Computed values

[GGA-PBEsol] CoPtSi₂ (Pmc2₁, no. 26), +2.4% [100] uniaxial strain: computed E_gap = 0.00 eV
[HSE] RbAsF₆ (R3̄, no. 148): computed E_gap = 7.37 eV